DFT results

MACE-MPA-0+D3(BJ) (machine-learned potential) predicts that trigonal ordered Na₀.₅Li₂.₅Sb (space group No. 156) has a G_Hill of 23.85 GPa, an E_Hill of 57.44 GPa, a maximum zone-centre phonon frequency ω_max of the modelled cell of 391.1 cm^-1, a ΔH_mix relative to Na₃Sb (P63/mmc) and Li₃Sb (P63/mmc) of 18.87 meV atom⁻¹, a polycrystalline Poisson's ratio ν (Hill average) of 0.204 and a longitudinal acoustic velocity (polycrystalline average) of 4.504 km s⁻¹.
PET-MAD-S 1.6 (machine-learned potential) gives rhombohedral PtCoOSe (space group No. 160) a G_Hill of 63.89 GPa, an E_Hill of 170.7 GPa, a C11 of 213.9 GPa, a C12 of 122.8 GPa, a C13 of 111.4 GPa and a C33 of 541.7 GPa.
MACE-MPA-0 (machine-learned potential) gives monoclinic K₄AgAuBi₂ (space group No. 12) a G_Hill of 8.40 GPa, an E_Hill of 21.80 GPa, a maximum zone-centre phonon frequency ω_max of the modelled cell of 158.8 cm^-1, a ΔH_mix relative to K₂AgBi (Cmcm) and K₂AuBi (Cmcm) of 1.767 meV atom⁻¹, a polycrystalline Poisson's ratio ν (Hill average) of 0.298 and a longitudinal acoustic velocity (polycrystalline average) of 2.412 km s⁻¹.
PET-OMAD-S (machine-learned potential) predicts that monoclinic ScTaGa₂Si₂ (space group No. 5) has a G_Hill of 45.75 GPa and an E_Hill of 121.9 GPa.
PET-OMAD-S (machine-learned potential) gives monoclinic ordered ReSi₀.₅Ge₀.₅ (space group No. 4) a G_Hill of 97.85 GPa, an E_Hill of 258.1 GPa, a polycrystalline Poisson's ratio ν (Hill average) of 0.319, a longitudinal acoustic velocity (polycrystalline average) of 5.121 km s⁻¹, a transverse wave speed cT in a polycrystalline solid of 2.642 km s⁻¹ and a Debye temperature ΘD from the average sound velocity of 365.3 K.
DFT-PBE predicts that cubic ordered GaSb₀.₂₅P₀.₇₅ (space group No. 215) has a G_Hill of 43.21 GPa, an E_Hill of 106.2 GPa, a ΔH_mix relative to GaSb (F4̄3m) and GaP (F4̄3m) of 62.51 meV atom⁻¹, a polycrystalline Poisson's ratio ν (Hill average) of 0.230, a Vickers hardness (empirical model) of 6.525 GPa and a longitudinal acoustic velocity (polycrystalline average) of 5.251 km s⁻¹.
MACE-MPA-0 (machine-learned potential) gives trigonal NiAgIn₃ (space group No. 156) a G_Hill of 24.00 GPa, an E_Hill of 64.76 GPa, a C11 of 100.4 GPa, a C12 of 61.12 GPa, a C13 of 50.92 GPa and a C33 of 116.9 GPa.
PET-MAD-S 1.6 (machine-learned potential) predicts that orthorhombic TiVSi₄ (space group No. 22) has a G_Hill of 130.7 GPa and an E_Hill of 304.9 GPa.
SevenNet-l3i5 (machine-learned potential) predicts that GaAl2B2N5 (space group Cm) has a G_Hill of 142.3 GPa and an E_Hill of 353.4 GPa.
PET-OMat-S+D3(BJ) (machine-learned potential) gives monoclinic Sc₃YAl₂N₆ (space group No. 5) a G_Hill of 117.2 GPa, an E_Hill of 286.6 GPa, a maximum zone-centre phonon frequency ω_max of the modelled cell of 674.7 cm^-1 and a ΔH_mix relative to ScYN₂ (C2) and ScAlN₂ (C2) of 69.12 meV atom⁻¹.
PET-OMAD-S (machine-learned potential) gives triclinic In₆Al₅GaP₁₀As₂ (space group No. 1) a G_Hill of 33.72 GPa, an E_Hill of 87.24 GPa, a maximum zone-centre phonon frequency ω_max of the modelled cell of 425.3 cm^-1, a ΔH_mix relative to In₃Ga₃P₅As (Cm) and In₃Al₃P₅As (Cm) of 0.809 meV atom⁻¹, a polycrystalline Poisson's ratio ν (Hill average) of 0.294 and a Vickers hardness (empirical model) of 5.091 GPa.
MACE-MPA-0 (machine-learned potential) gives rhombohedral Al₃InSb₃N (space group No. 160) a G_Hill of 16.93 GPa, an E_Hill of 46.64 GPa, a maximum zone-centre phonon frequency ω_max of the modelled cell of 493.6 cm^-1 and a ΔH_mix relative to In₄Sb₃N (P4̄3m) and Al₄Sb₃N (P4̄3m) of -2.077 meV atom⁻¹.
DFT-PBE predicts that monoclinic ordered Mg₀.₆Zn₀.₄O (space group No. 12) has a G_Hill of 89.41 GPa, an E_Hill of 225.4 GPa, a polycrystalline Poisson's ratio ν (Hill average) of 0.261, a longitudinal acoustic velocity (polycrystalline average) of 7.592 km s⁻¹ and a transverse wave speed cT in a polycrystalline solid of 4.319 km s⁻¹.
MACE-MPA-0 (machine-learned potential) gives Fe2CoNiB4 (space group Pm) a G_Hill of 130.0 GPa and an E_Hill of 333.7 GPa.
PET-OMat-S (machine-learned potential) predicts that hexagonal NiCu₉ (space group No. 187) has a G_Hill of 52.40 GPa, an E_Hill of 140.7 GPa, a C11 of 228.0 GPa, a C12 of 126.3 GPa, a C13 of 93.45 GPa and a C33 of 259.4 GPa.
MACE-MPA-0 (machine-learned potential) predicts that TaVH (space group Cm) has a G_Hill of 55.05 GPa and an E_Hill of 150.3 GPa.
SevenNet-l3i5 (machine-learned potential) predicts that monoclinic Ru₄Co₂CuNiAl₄ (space group No. 12) has a G_Hill of 63.81 GPa, an E_Hill of 173.0 GPa, a maximum zone-centre phonon frequency ω_max of the modelled cell of 361.2 cm^-1, a ΔH_mix relative to Ru₂CoCuAl₂ (Cmmm) and Ru₂CoNiAl₂ (Cmmm) of 3.850 meV atom⁻¹, a polycrystalline Poisson's ratio ν (Hill average) of 0.355 and a longitudinal acoustic velocity (polycrystalline average) of 5.897 km s⁻¹.
PBE+D3(BJ) gives monoclinic ordered NbBr₃.₅Cl₀.₅ (space group No. 8) a G_Hill of 8.64 GPa, an E_Hill of 21.93 GPa, a maximum zone-centre phonon frequency ω_max of the modelled cell of 290.8 cm^-1 and a ΔH_mix relative to NbCl₄ (C2/m) and NbBr₄ (C2/m) of 5.981 meV atom⁻¹.
PET-MAD-S 1.6 (machine-learned potential) predicts that hexagonal Zr₃NbB₈ (space group No. 191) has a G_Hill of 190.4 GPa, an E_Hill of 429.3 GPa, a C11 of 437.3 GPa, a C12 of 14.53 GPa, a C13 of 119.0 GPa and a C33 of 349.0 GPa.
PET-OMat-S (machine-learned potential) predicts that trigonal GeSi₂C₂Sn (space group No. 156) has a G_Hill of 65.24 GPa, an E_Hill of 163.4 GPa, a C11 of 183.1 GPa, a C12 of 56.50 GPa, a C13 of 65.68 GPa and a C33 of 264.7 GPa.
EAM (force field) predicts that trigonal Co₂AlPb₂ (space group No. 164) has a G_Hill of 9.42 GPa, an E_Hill of 26.50 GPa, a C11 of 78.30 GPa, a C12 of 68.50 GPa, a C13 of 39.15 GPa and a C33 of 40.58 GPa.
PET-OMat-S+D3(BJ) (machine-learned potential) predicts that monoclinic Al₃Ga₃As₄Sb₂ (space group No. 8) has a G_Hill of 35.95 GPa, an E_Hill of 90.60 GPa, a maximum zone-centre phonon frequency ω_max of the modelled cell of 352.9 cm^-1 and a ΔH_mix relative to Ga₃As₂Sb (Imm2) and Al₃As₂Sb (Imm2) of 1.017 meV atom⁻¹.
DFT-PBEsol predicts that tetragonal ordered HgSe₀.₈Te₀.₂ (space group No. 119) (remark: doubtful) has a G_Hill of 13.71 GPa, an E_Hill of 37.63 GPa, a C11 of 73.92 GPa, a C12 of 31.12 GPa, a C13 of 43.83 GPa and a C33 of 58.09 GPa.
PET-MAD-S 1.6+D3(BJ) (machine-learned potential) gives trigonal ZrSn₃Se₈ (space group No. 164) a G_Hill of 19.49 GPa, an E_Hill of 49.48 GPa, a C11 of 102.5 GPa, a C12 of 35.55 GPa, a C13 of 13.91 GPa and a C33 of 37.39 GPa.
DFT-r2SCAN gives zinc-blende AlP (space group F-43m) a G_Hill of 52.14 GPa, an E_Hill of 131.4 GPa, a C11 of 138.4 GPa, a C12 of 67.60 GPa, a C44 of 67.63 GPa and a polycrystalline Poisson's ratio ν (Hill average) of 0.260.
MACE-MPA-0 (machine-learned potential) gives monoclinic Sc₂TaNbO₈ (space group No. 3) a G_Hill of 65.41 GPa and an E_Hill of 173.0 GPa.
DFT-PBE gives zinc-blende InAs (space group F-43m) (remark: doubtful: the k-mesh, or the interpolation on it, may be too coarse) a G_Hill of 18.84 GPa, an E_Hill of 50.05 GPa, a C11 of 66.38 GPa, a C12 of 39.71 GPa, a C44 of 23.75 GPa and a polycrystalline Poisson's ratio ν (Hill average) of 0.328. Experiment gives it a shear modulus of 28 GPa, a Young's modulus of 74 GPa, a C11 of 83.29 GPa (zinc blende, 300 K), a C12 of 46.4 GPa (cubic), a C44 of 39.59 GPa (zincblende, 298 K, n-type, ultrasound) and a Poisson's ratio of 0.28 (polycrystal).
SevenNet-l3i5 (machine-learned potential) gives orthorhombic CaIrS₂O (space group No. 63) a G_Hill of 30.20 GPa, an E_Hill of 79.93 GPa, a maximum zone-centre phonon frequency ω_max of the modelled cell of 410.3 cm^-1, a ΔH_mix relative to CaIrO₃ (Cmcm) and CaIrS₃ (Cmcm) of 143.8 meV atom⁻¹, a polycrystalline Poisson's ratio ν (Hill average) of 0.323 and a longitudinal acoustic velocity (polycrystalline average) of 4.341 km s⁻¹.
PET-OMAD-S (machine-learned potential) gives tetragonal Ti₂HfCN₂ (space group No. 139) a G_Hill of 167.3 GPa, an E_Hill of 412.2 GPa, a C11 of 463.3 GPa, a C12 of 182.3 GPa, a C13 of 103.4 GPa and a C33 of 604.6 GPa.
DFT-r2SCAN gives cubic La₄Pt₄Bi₃Sb (space group No. 215) a G_Hill of 33.61 GPa, an E_Hill of 89.23 GPa, a maximum zone-centre phonon frequency ω_max of the modelled cell of 157.1 cm^-1, a ΔH_mix relative to LaPtBi (F4̄3m) and LaPtSb (F4̄3m) of 0.023 meV atom⁻¹, a polycrystalline Poisson's ratio ν (Hill average) of 0.328 and a longitudinal acoustic velocity (polycrystalline average) of 3.538 km s⁻¹.
GFN1-xTB (tight binding) predicts that monoclinic In₆As₅P (space group No. 8) has a G_Hill of 13.36 GPa, an E_Hill of 37.08 GPa, a polycrystalline Poisson's ratio ν (Hill average) of 0.388, a Vickers hardness (empirical model) of 2.017 GPa, a longitudinal acoustic velocity (polycrystalline average) of 3.659 km s⁻¹ and a transverse wave speed cT in a polycrystalline solid of 1.567 km s⁻¹.
PET-OMAD-S (machine-learned potential) predicts that monoclinic MgPb₄SnSe₄S₂ (space group No. 10) has a G_Hill of 25.86 GPa, an E_Hill of 66.63 GPa and a maximum zone-centre phonon frequency ω_max of the modelled cell of 212.1 cm^-1.